formula & space group & system & theory & remark & result \\
\hline
PtSi$_{3}$Y$_{2}$ & P6/mmm & Hf at the Y position (next to 12 Si), substituted fraction x = 1/8 & DFT-LDA & - & density of states within about 0.4 eV of the Fermi energy 0.330 states/eV per atom \\
ZrIr2 & I41/amd & (001) surface, 12.3 Å film & r2SCAN meta-GGA & - & E$_{vac}$ − E$_{F}$ 4.6 eV \\
La$_{2}$O$_{5}$Si & P2$_{1}$/c & Nb at the Si position, substituted fraction x = 1/4 & vdW-DF & - & net μ$_{spin}$ per cell 1 μB; largest local magnetic moment (spin contribution) 0.620 μB \\
Fe$_{13}$Ge$_{3}$ & Pm$\bar{3}$m & Os at the Fe position (site 2 of 4), substituted fraction x = 1/26 & SCAN+rVV10 & doubtful: it includes the strain energy of another functional's geometry & substitutional energy 0.7 eV \\